Simulation summary

Crystal & Space group & Theory & Result \\
\hline
actinium nickel plutonium oxide (AcNiPuO₆) & P312 & HSE06 & theoretical least direct gap 2.69 eV \\
C₁₅H₁₁NS & Cmc2₁ & HSE06 & theoretical band gap 3.28 eV \\